When the complex formed by Ti incorporated on the Hf sublattice and H at an interstitial site in o-hafnium dioxide (space group Pca2<sub>1</sub>) (charge 0, spin 1/2, about C1 symmetry, nucleus: Hf with 7 O at 2.05 to 2.30 Å, 3.37 Å from the atom with the most spin) is calculated with r2SCAN on HSE06 geometries (remark: hardly checked against measurements for such a metal; the electron may be partly the host's own; the isotropic part lacks core polarization), the isotropic ¹⁷⁷Hf hyperfine coupling a is 4.38 MHz and the axial ¹⁷⁷Hf hyperfine coupling b (A∥ = a + 2b) is 0.17 MHz.